First-principles data

PBEsol on r²SCAN+rVV10 geometries run on freestanding (001)-oriented ZrO2 thin film 6 cation layers thick, cut from the ferroelectric orthorhombic Pca2_1 phase, c-axis polar slab, 1×2 periodicity, 2 × (OH⁻ on the positive, H⁺ on the negative face), 1 Nb_Zr and 1 N_O per 53 Å² cell, dopants in the top cation layer of the P− surface (remark: the same calculation in r2SCAN+rVV10 missed its lab check) finished: Nb segregation energy relative to the central layer of the film, negative for favorable segregation = -1.121 eV per Nb